{"formula": "amorphous Ge–Te–S (38 at.% Ge, 44 at.% Te and 18 at.% S)", "xc": "r2SCAN+D3", "remark": "a learned potential made the glass", "formation energy [eV/atom]": -0.034}
{"formula": "amorphous Ge–As–Te–Se (28 at.% Ge, 31 at.% As, 16 at.% Te and 25 at.% Se)", "xc": "r2SCAN+rVV10", "remark": "a learned potential made the glass; this method failed its lab check; its conductivities tend to be low", "Allen-Feldman thermal conductivity at 300 K [W/(m K)]": 0.150, "thermal diffusivity at 300 K [mm²/s]": 0.110}
{"formula": "amorphous silicon-carbon (5 at.% Si and 95 at.% C, mass density 3.450 g cm⁻³)", "xc": "r2SCAN+rVV10", "remark": "a learned potential made the glass; the glass is under strong stress; this method failed its lab check; its conductivities tend to be low", "Allen-Feldman thermal conductivity at 300 K [W/(m K)]": 2.22, "thermal diffusivity at 300 K [mm²/s]": 1.08}
{"formula": "amorphous Hf0.55Mg0.4La0.05Ox", "xc": "r2SCAN+rVV10", "remark": "a learned potential made the glass", "Cahill-Pohl minimum thermal conductivity at 300 K [W/(m K)]": 0.95, "Cahill-Pohl minimum thermal conductivity at high temperature [W/(m K)]": 1.1, "longitudinal speed of sound [km/s]": 4.97, "transverse speed of sound [km/s]": 2.61}
{"formula": "amorphous B0.44Ge0.36Si0.2Ox", "xc": "r2SCAN+rVV10", "remark": "a learned potential made the glass", "harmonic heat capacity (500 K) [J/(g K)]": 0.827, "harmonic heat capacity (600 K) [J/(g K)]": 0.883}
{"formula": "amorphous Ge–Sb–Te–S (20 at.% Ge, 7 at.% Sb, 23 at.% Te and 50 at.% S)", "xc": "r2SCAN+rVV10", "remark": "a learned potential made the glass", "electronic dielectric constant": 6.88, "static dielectric constant": 11.8}
{"formula": "amorphous Sb40Ge6Te54", "xc": "r2SCAN+rVV10", "remark": "a learned potential made the glass; its conductivities tend to be high", "Cahill-Pohl minimum thermal conductivity at 300 K [W/(m K)]": 0.23, "Cahill-Pohl minimum thermal conductivity at high temperature [W/(m K)]": 0.23, "longitudinal speed of sound [km/s]": 2.15, "transverse speed of sound [km/s]": 1.15}
{"formula": "amorphous Ta2O5", "case": "interstitial F, mean over sites", "xc": "HSE06 hybrid DFT", "remark": "this method missed its lab check; a learned potential made the glass", "vertical level above valence band (charge 0 to -1) [eV]": 2.57, "vertical level below conduction band (charge 0 to -1) [eV]": 2.33}